When the (102) surface of Na2CdZnBr4 (I-42m) is calculated with r²SCAN (remark: perhaps lowered by a distortion), the surface energy is 0.06 J/m2. We ran r²SCAN on the (100) surface of BiInO3 (Pnma) and found that its surface energy is 0.85 J/m2.